DFT results

When the (010) surface of InAl3As4 (Cm) (10.2 Å film) is calculated with GGA-PBE, the electron affinity is 4.3 eV.
When the (010) surface of ScNbSi2 (Pmn21) (13.9 Å film) is calculated with GGA-PBE, the electron affinity is 2.2 eV.